Compound; Symmetry; Case; Method; Remark; Result
RuAl3; P42/mnm; -; DFT (PBEsol); -; "onset of strong absorption (10 per μm) 1.029 eV; reflectance at 589 nm 44.64 %; refractive index at 193 nm 1.272; extinction coefficient at 193 nm 2.577"
Cd4Zn4S7Te; Pm; neutral Cd vacancy (site 4 of 4), 32-atom cell, from the pure elements; DFT (PBEsol); -; defect formation energy 3.2 eV
hexagonal pentatitanium trisilicide; -; -; DFT (PBEsol); -; density of states within about 0.4 eV of the Fermi level 0.697 states/eV per atom
K2SiH6; Fm-3m; neutral Si vacancy, 36-atom cell; BLYP; -; "theoretical widest gap near the Fermi level 2.082 eV; theoretical gap between filled and empty levels 2.082 eV"
tetragonal perovskite PbVO₃; -; N replacing O (1-fold site), doped with 8.33% nitrogen; DFT (r2SCAN); -; "density of states within about 0.4 eV of the Fermi level 0.105 states/eV per atom; spin polarisation near the Fermi level 74.06 %; net spin moment of the cell 3.001 μB; largest spin moment on one atom 1.005 μB"
La2Ir; P-3m1; (10-10) surface, 3.6 Å film; hybrid DFT (HSE06); -; density of states within about 0.2 eV of the Fermi level 1.540 states/eV per atom
LuHOSe; P2₁/m; (100) facet, t_film = 10.1 Å; optPBE-vdW; doubtful: it includes the strain energy of another functional's geometry; surface energy 0.6 J/m2
A15 V₃Sn; Pm3̄n; As replacing Sn, 1 out of 8; DFT (LDA); -; density of states within about 0.4 eV of the Fermi level 1.314 states/eV per atom